Simulation summary

1. krauskopfite (BaSi2O4(OH)2·2H2O): DFT (r2SCAN) hole mass (at 21° from a) 8.4 m_e, hole mass (along b) 13 m_e, hole mass (at 20° from [101]) 15 m_e
2. Ge1 Ti1 Tm1 in P4/nmm: DFT (r2SCAN) reflectance (450 nm) 54 %, reflectance (550 nm) 47 %, reflectance (633 nm) 45 %, reflectance (650 nm) 43 %
3. C8H6Cl2HgN4 in P2/c: r²SCAN+rVV10 field gradient Vzz (Cl) -9.09 ×10²¹ V/m², field gradient's asymmetry (Cl) 0.40, quadrupole coupling size (Cl) 18.0 MHz, highest NQR line (Cl) 9.22 MHz
4. BaPd2InGa in P4/nmm: DFT (r2SCAN) field gradient Vzz (Ba) 1.25 ×10²¹ V/m², field gradient's asymmetry (Ba) 0.00, quadrupole coupling size (Ba) 7.13 MHz, highest NQR line (Ba) 3.57 MHz, field gradient Vzz (In) -2.34 ×10²¹ V/m², field gradient's asymmetry (In) 0.00
5. Hf4GeSe5 in C2/m: DFT (r2SCAN) interband ε2 (3 eV) 8.9, interband ε2 (5 eV) 7.5
6. Sr2ScNpO6 in P21/c: hybrid DFT (HSE06) calculated band gap 3.02 eV
7. La6Sb4O12Te3 in Fd-3m: DFT (r2SCAN) mean Bader basin volume (La) 19.5 Å³, mean Bader basin volume (Sb) 20.2 Å³, mean Bader basin volume (O) 14.2 Å³, mean Bader basin volume (Te) 39.4 Å³
8. As1 Ge1 Ir2 Sr1 in I4mm: DFT (r2SCAN) elastic constant (C11) 208 GPa, elastic constant (C12) 81.4 GPa, elastic constant (C13) 55.0 GPa, elastic constant (C33) 64.7 GPa, elastic constant (C44) 27.7 GPa, elastic constant (C66) 93.9 GPa